compound	symmetry	case	theory	result
ordered Hf0.5Zr0.5N	#129	ε_biax = +2% in the (001) plane, all other strains zero	SevenNet-0 (machine-learned potential)	E(ε) − E(0) 17.62 meV per atom; average of the two in-plane principal stresses (tension taken as positive) 11.20 GPa
antiperovskite AlCFe3	-	under biaxial strain of -0.75% in the (110) plane	AM05	density of electronic states g(E) within roughly 0.2 eV on either side of the Fermi level 1.132 states/eV per atom; spin polarization near EF -43.59 %; largest atomic spin magnetic moment 0.500 Bohr magnetons; E(ε) − E(0) 0.572 meV per atom; average of the two in-plane principal stresses (tension taken as positive) -2.106 GPa
InGaSb2	P3m1	-3% uniaxial strain along [11-20]	PET-OMAD-S (machine-learned potential)	softest optical mode frequency at q = 0 (negative if unstable) 31.19 cm-1
C3MoNbW	#156	-	PBEsol	density of electronic states g(E) within roughly 0.2 eV on either side of the Fermi level 0.413 states/eV per atom
N4Sn3	#159	-	r²SCAN	CBM effective mass 0.12 m_e
Hf2NbO8V	#82	-	r²SCAN	E_f -3.3 eV per atom
FeRu2Sn6Sr	#63	-	PBE	largest atomic spin magnetic moment 1.480 Bohr magnetons
NbO8Sc2Ta	#3	uniaxial [100] strain of +1.2%	LDA	E(ε) − E(0) 0.752 meV per atom; σ (uniaxial, tension positive) 1.813 GPa